First-principles data

compound & symmetry & method & bulk modulus [GPa] \\
\hline
MnTi$_2$S$_6$ & P$\bar{3}$m1, No. 164 & r²SCAN+rVV10 & 41 \\